{"compound": "BeCO3", "space_group": "No. 40", "method": "r2SCAN+rVV10", "E_form [eV atom⁻¹]": -2.07, "observed": "BeCO3 (phase not stated): formation enthalpy -245 kcal/mol (298.15 K)"}